At the DD-PBE0 on HSE06 geometries level, a vacancy of Ga next to a vacancy of N in wurtzite GaN [P63mc] (charge +1, spin 1/2, about C1 symmetry, nucleus: Ga with 4 N at 1.93 to 1.96 Å, 1.93 Å from the atom with the most spin) shows a ⁶⁹Ga quadrupole coupling constant of 14.2 MHz and an integrated spin magnetization in the atom's Voronoi volume of -0.005 electrons. According to hybrid DFT (HSE06), a Fe dopant on a Ga site (Fe_Ga) in monoclinic Ga2O3 (charge 0, spin 5/2, on the Ga site with 6 O at a mean 2.00 Å, about Cs symmetry, nucleus: Ga with 6 O at 1.94 to 2.07 Å, 3.05 Å from the atom with the most spin, mean of 2 alike) has a ⁶⁹Ga quadrupole coupling constant of 9.36 MHz, an EFG asymmetry parameter η of 0.12, an integrated spin magnetization in the atom's Voronoi volume of 0.003 electrons, an integrated s spin density inside the atomic PAW sphere of 0.001 electrons, a PAW-sphere p spin population of the atom of 0.001 electrons and a d-projected spin magnetization within the atom's PAW sphere of 0.001 electrons.